First-principles data

| Crystal | Symmetry | System | Method | Remark | Result |
|---|---|---|---|---|---|
| non-crystalline HfAl₂O₅ | - | reaction Hf-O + HF → Hf-F + H-O of one molecule with one Hf-O bond, at one 2.07 Å bond picked for a low product, with the attacked Hf bonded to 7 O, and the leaving O to 2 Al and 1 Hf at angles of 103° and 104° to the bond | rev-vdW-DF2 on r2SCAN+rVV10 geometries | the same calculation in r2SCAN+rVV10 missed its lab check on reaction energies; a learned potential made the glass; other bonds change too; the search is unsure in glasses with a metal; the molecule splits at another bond first; the attacked bond doesn't fully break | product-state energy with the free molecule plus empty glass as the zero of energy (negative = more stable) -1.03 eV |
| silicon | - | zinc on a lattice site next to an iron interstitial defect, spin state with total moment 4 μB for defect charge 0 and 3 μB for defect charge -1 | HISS | this method missed its lab check | (-/0) charge transition level above the VBM 0.94 eV; (-/0) charge transition level below the CBM 0.48 eV |
| rhombohedral BTO | - | germanium replacing titanium, dopant-favourable growth limit, (Δμ_Ge, Δμ_Ti) = (0, -4.55) eV with respect to the elements | r2SCAN with HSE06 band edges | not checked against measurements | E_form at the VBM (q = +2) 0.07 eV; E_form at the VBM (q = 0) 0.80 eV; defect formation energy with E_F halfway between the VBM and CBM 0.80 eV |
| SiH₃I adsorbate on Cu(111) | - | - | optB88-vdW//rev-vdW-DF2 | the same calculation in rev-vdW-DF2 missed its lab check | adsorbate binding energy (negative = attractive) -0.52 eV; energy of formation from SiH₄(g), HI(g) and H₂(g) -1.19 eV |
| the reaction SiH2Cl2* → SiH2Cl* + Cl* on Ru/Si-terminated CsCl-type RuSi(110) | - | - | RPBE//rev-vdW-DF2 | not checked against measurements | surface reaction energy ΔE, each adsorbate in its own cell 0.38 eV |
| polar o-ZrO₂ with 6.25% of the cations replaced by Ge | - | biaxially strained (0%) (111) film, one Zr₃₀Ge₂O₆₄ special quasi-random supercell, monodomain state, direction 1 the long axis and direction 3 the polar axis, with P measured from fluorite | r2SCAN+rVV10 | not checked against measurements | d33,f along the film normal -3.76 pm/V |
| strontium-substituted HfO₂ in the ferroelectric o-phase (Pca21) with a cation doping level of 6.25%, a compensating vacancy concentration of 3.12% of O sites and sequential dopant filling of adjacent (001) cation layers | - | Hf₃₀Sr₂O₆₂ supercell, cell shape and volume relaxed to zero stress | HSE06 | not checked against measurements | computed VBM–CBM gap (counting any defect levels) 5.50 eV |
| β-Si3N4(0001) with 6.0 OH and 6.0 NH per nm² | - | dimethylbis(methylcyclopentadienyl)hafnium adsorbed, 1.50 nm² cell, gas at 10 Pa | transition-state theory on optB88-vdW//r2SCAN+rVV10 | not checked against measurements; the slab has a lower form | log10 of the equilibrium fractional coverage by the intact molecule at 250 °C, ignoring reactions -6.1 |
| La₁₁Ni₄In₉ | #65 | structure optimized with r2SCAN, axes chosen so that b > a > c | PBEsol + Boltzmann transport with a constant mean free path | the same calculation in r2SCAN missed its lab check; the mean Hall coefficient's sign depends on the scattering that is assumed; may not be converged; so anisotropic that a polycrystal's value can lie far from the mean | ordinary R_H at 295 K (H ∥ a, low-field limit, negative if electron-like) -0.143 ×10⁻¹⁰ m³/C; weak-field ordinary Hall coefficient at 295 K with the magnetic field along the b axis 1.10 ×10⁻¹⁰ m³/C; ordinary Hall resistivity per unit field ρ_H/B at 295 K for weak B along c (negative for electron-like conduction) 10.3 ×10⁻¹⁰ m³/C; orientation-averaged normal Hall coefficient at 295 K (low field, negative for n-type conduction) 3.75 ×10⁻¹⁰ m³/C |
| SiO₂ on (110)-oriented Si | - | Si atom (bonded to 3 O at 1.62 to 1.64 Å and 1 Si at 2.41 Å; 1.2 Å from the defect's centre; 2.6 Å into the amorphous SiO2 from the interface) at an O vacancy (charge 0; 3.4 Å into the amorphous SiO2 from the interface) in a stack | PBEsol ΔSCF on HSE06 geometries | atoms' shifts narrowly missed their lab check; one small model of the interface; the frozen core made Si's shifts 12% too large in test molecules | Si 2p CLS vs. the same atom with the defect absent -0.50 eV; contribution of initial-state effects to the silicon 2p XPS shift compared with the same atom without the defect -0.10 eV; Si 2p ΔBE, final-state part (with defect minus without, same atom) -0.40 eV |
| ZB AlN:Be (Be on 6.25% of cation sites, compensating V_N on 2.08% of N sites) | - | zero external stress, random alloy modelled by one Al₄₅Be₃N₄₇ SQS | r²SCAN | not checked against measurements | energy difference from the wurtzite phase, E − E_wurtzite 28.1 meV per formula unit |
| vacant O site near the interface of (001)-oriented monoclinic HfO₂ on amorphous SiO₂ | - | 2.5 Å into the monoclinic HfO2 from interface 1, total charge 0, reaction: among the atoms of the O vacancy + H2, a step that breaks Hf-H and forms Hf-H and Hf-H | HISS | one path at one site in one model; the start was held apart, and is no minimum; the path dips below its end; the products have a lower arrangement; not checked against measurements | energy of the final state relative to the initial state -1.00 eV |
| Ir(111)-(2×2)-O (θ = 1/4, fcc sites) | - | O atom (bonded to C, and to Ir of the surface) of intact adsorbed acetone, coverage 0.98 × 10¹⁴ cm⁻² | r2SCAN on r2SCAN+rVV10 geometries | - | atoms-in-molecules (AIM) charge on O in the ground state -1.14 e; Bader charge of O with the core hole (hole charge included) -0.73 e; adsorbate Bader electron gain in the core-hole state (overstates charge transfer) 0.71 |
| H-passivated 4H-SiC(000-1) surface with bilayer steps | - | reaction SiH2(g) + H* → SiH3* (insertion in a surface bond) at a surface Si atom at a step's edge, 2.62 nm² surface cell | transition-state theory on RPBE//r2SCAN+rVV10 | not checked against measurements; a structure isn't fully relaxed | lg(r/s⁻¹) per free surface site, gas → TS, 1 Torr, 1100 °C 3.7; lg(r/s⁻¹) per free surface site, gas → TS, 1 Torr, 1350 °C 3.7; lg(r/s⁻¹) per free surface site, gas → TS, 1 Torr, 1600 °C 3.6 |
| O vacancy with 2 added H atoms near the amorphous Al₂O₃/amorphous InGaZn₄O₇ interface | - | depth in a-Al₂O₃ = 0.7 Å, relative to interface 1 | HSE06 | one site in one model; the passivant doesn't stay bonded at the defect | total spin magnetisation in charge state +4 0.00 μB |
| hydroxylated monoclinic HfO2(-111), with 2.3 terminal OH and 2.3 bridging OH per nm² | - | O atom (bonded to C and Hf; accepting an H bond from O) of intact adsorbed Hf(OMe)4, coverage 0.76 per nm² | r2SCAN ΔSCF on r2SCAN+rVV10 geometries | not checked against measurements; a bond of the surface opens | O 1s CLS vs. the central O of C–O–Hf in gaseous Hf(OMe)4 -0.88 eV; initial-state part of the O 1s shift (relative to O bonded to C and Hf in gaseous Hf(OMe)4) 0.31 eV; final-state (screening) part of the O 1s shift (relative to O bonded to C and Hf in gaseous Hf(OMe)4) -1.19 eV |